First-principles data

crystal; system; functional; remark; B–Al nearest-neighbour bond length for charge 0 [angstrom]; distance of the B atom from the lattice site, charge 0 [angstrom]
cubic aluminum phosphide; point defect B_P; r2SCAN meta-GGA; this charge state isn't settled; 2.15; 0.07